First-principles data

When the splitting of surface-bound CH₃CH₂I into surface-bound CH₂CH₂I and H on the iridium (111) surface already carrying 1.9 cyclopentadienyl ligands per square nanometer (surface cell area 1.61 nm²) is calculated with r2SCAN+rVV10//rev-vdW-DF2 (remark: not checked against measurements; the layer has a lower arrangement that the search missed), the reaction energy with each species adsorbed separately is -0.32 eV.

When I(ads) on Rh(111) carrying 1.3 preadsorbed hfac ligands per square nanometre (1.57 nm² cell, hfac: hexafluoroacetylacetonate) is calculated with rev-vdW-DF2 (remark: this method missed its lab check on clean surfaces; the clean surface's cell may differ in width), the adsorption energy difference from the bare surface (positive if weaker) is -0.08 eV.

We ran DFT-HSE06 on the Hf_Al–V_N complex in w-AlN (charge +1, spin 1/2, about Cs symmetry, nucleus: N with 4 Al at 1.87 to 1.90 Å, 3.61 Å from the atom with the most spin, mean of 2 alike) and found that its smallest-magnitude principal value of the ¹⁴N hyperfine tensor is 14.1 MHz, its principal component of A(¹⁴N) with the second-largest magnitude is 14.3 MHz, its largest-magnitude principal component of the nitrogen-14 hyperfine interaction is 22.8 MHz and its part of the ¹⁴N hyperfine constant a_iso due to core-electron spin polarization is -2.55 MHz.

We ran one-shot HSE06 on r2SCAN+rVV10 orbitals and geometries on bulk zinc blende (F-43m) GaN (remark: not checked against measurements) and found that its energy referenced to the bulk hexagonal wurtzite (P63mc) crystal is 17.9 meV per cation.

We ran LAK on r2SCAN geometries on an In atom (neighbours O at 2.03, 2.10, 2.11 and 2.17 Å; nearest metal Ga at 2.65 Å; 2.31 Å from the defect) at an O vacancy holding one H (charge 0; as H on metal; the missing O was bonded to 1 In and 2 Zn; nearest metals Zn at 1.7 Å, Zn at 2.0 Å, In at 2.3 Å, Zn at 3.0 Å and Zn at 3.1 Å) in amorphous In-Ga-Zn oxide (In:Ga:Zn = 1:1:2) (remark: a learned potential made the glass; this form is never the stable one in HSE06) and found that its s contribution to the local spin moment in the PAW sphere is 0.053 electrons, its p-electron spin moment of the atom within its PAW sphere is 0.067 electrons and its on-site d spin population (PAW sphere) is 0.017 electrons.

When a complex of a Ga dopant on a Si site and a vanadium dopant on a Si site in 4H-SiC (space group No. 186) (4H polytype, charge -1, spin 1/2, on the hexagonal site of Si and the quasi-cubic site of Si, about Cs symmetry, nucleus: V with 4 C at 1.92 to 1.98 Å, part of the defect and with the most spin) is calculated with DFT-HSE06, the local spin population from Voronoi analysis is 1.021 electrons, the atomic s spin population ρs (PAW sphere) is 0.009 electrons, the atomic p spin population ρp (PAW sphere) is 0.001 electrons and the integrated d spin density inside the atomic PAW sphere is 0.995 electrons.

When sigma-5 (310)[001] symmetric tilt grain boundary in fcc Au with S impurity (1 solute atom per 0.54 nm²) is calculated with DFT-PBEsol (remark: the same calculation in r2SCAN missed its lab check), the solute binding energy at the most stable site relative to a substitutional site in bulk Au, negative if bound is -0.96 eV.

We ran optB86b-vdW on r2SCAN geometries on Ga hopping between interstitial positions in VN (space group No. 187) (remark: not checked against measurements) and found that its activation energy for migration in three dimensions is 1.75 eV and its formation energy of the highest transition state for Ga migration, referenced to bulk Ga is 12.37 eV.

We ran r2SCAN ΔSCF on r2SCAN+rVV10 geometries on a Zn atom (bonded to 2 O of the surface) of the adsorbed product of the step O-ZnCl* + H → O-Zn* + HCl (earlier: ZnCl2 binds at O-H and loses Cl as HCl) on OH-terminated α-cristobalite SiO₂(101) bearing 4.9 single Si–OH groups per square nanometer (adsorption density 0.61 nm⁻²) (remark: not checked against measurements; the product may have lower forms; about the mean of a spin-split line) and found that its shift in Zn 2p3/2 core ionisation energy relative to zinc attached to 2 Cl in ZnCl₂ gas is -2.14 eV, its initial-state component of the Zn 2p3/2 binding energy shift with respect to Zn coordinated by 2 Cl atoms in gaseous ZnCl₂ is -1.62 eV and its core-hole screening part of the Zn 2p3/2 CLS relative to Zn coordinated to 2 Cl in an isolated ZnCl₂ molecule is -0.52 eV.

When a C atom (bonded to H and 2 C; one of 4 alike) of intact adsorbed benzotriazole on bare m-HfO₂(1̄11) surface (adsorption density 0.76 nm⁻²) is calculated with r2SCAN ΔSCF on r2SCAN+rVV10 geometries (remark: its lab check passed, but had no case like this; at best metastable, as a reacted form is lower; less sure, as electrons probably drifted into a level that the hole pulls down), the C 1s core ionization energy (relative to the vacuum level of the surface with no adsorbate, calibrated using one experimental peak) is 290.87 eV.

When the recoil ejection of O from the surface of rearranged form of fluorinated wurtzite ZnO(10-10), with F (primary knock-on atom O, 1.75 Å deeper than the outermost atom, 4 O–Zn bonds to the slab, directed along the normal toward vacuum, 1.34 nm² cell, 0 K) is calculated with DFT-r2SCAN (remark: on a coarse k-mesh that may miss the band edges), the calculated Eg (slab, before recoil) is 1.81 eV.

When an N atom (bonded to H and 2 C, and to Al of the surface) of intact adsorbed HNEt2 on clean α-Al₂O₃(0001) (adsorption density 0.73 nm⁻²) is calculated with PBEsol ΔSCF on r2SCAN+rVV10 geometries, the N 1s core ionization energy (relative to the vacuum level of the surface with no adsorbate, calibrated using one experimental peak) is 405.89 eV.